{"compound": "cubic BaF2", "space_group": "Fm-3m", "system": "(111) surface, 18.0 Å film", "experiment": "bulk BaF2 (fluorite, Fm-3m): smallest direct gap = 11.0 eV (single crystal, Γ15-Γ1 interband transition, above exciton peak, reflection spectra)", "method": "GGA-PBEsol", "calculated smallest direct gap [eV]": 6.180}
{"compound": "InBr", "space_group": "Cmcm, #63", "system": "2D sheet, 3-layer slab", "method": "rev-vdW-DF2", "mean distance to the nearest neighbour [Å]": 3.030, "height between the outermost atoms [Å]": 15.91, "mean spacing of the layers [Å]": 6.181}
{"compound": "awaruite (FeNi3)", "experiment": "saturation moment per atom = 1.2 μB (Cu3Au type, 0 K, ordered state)", "method": "GGA-PBEsol", "net moment [μB/atom]": 1.2}
{"compound": "BaN2", "space_group": "C2/c, #15", "system": "(010) facet, 8.7-Å-thick slab", "method": "r2SCAN meta-GGA", "surface energy [J/m2]": 0.7}